- ordered Mg0.5Zn0.5O (P4/nmm), under 1.5 GPa: HSE06+BSE n_BSE(589 nm) 1.996
- tetragonal KN3 (I4/mcm): DFT (LDA) direction-averaged optical dielectric constant 2.611, direction-averaged n(0) 1.616, optical birefringence (extraordinary minus ordinary) -0.236 [experiment: electronic permittivity 2.3, size of the birefringence 0.14 (at 589 nm, approximate value)]
- AuIrSe2 (gold iridium selenide) (R-3m): TPSSh calculated bandgap energy 1.4 eV
- intermetallic Sc2AgAl (Cmcm), in the unit cell of Sc2AgZn: r2SCAN+D3(BJ)-ATM DOS within ~0.2 eV of E_F 0.660 states/eV per atom